Computed values

ScAuAl intermetallic (space group F-43m); DFT-r2SCAN; density of electronic states g(E) within roughly 0.2 eV on either side of the Fermi level 1.144 states/eV per atom; ⟨v_F⟩ 2.524 10⁵ m/s